First-principles data

| crystal | symmetry | functional | vacuum work function [eV] |
|---|---|---|---|
| IrGe(001) slab | Pnma | r2SCAN meta-GGA | 4.67 |